At the DFT-r2SCAN level, a (112) slab of InAsO$_{4}$ (Cmcm) shows a valence band maximum below the vacuum level of 8.01 eV.
At the DFT-r2SCAN level, a (001) slab of Li$_{3}$Ag$_{2}$AuGa$_{4}$Al$_{2}$O$_{12}$ (C2/m) shows a valence band maximum below the vacuum level of 2.74 eV.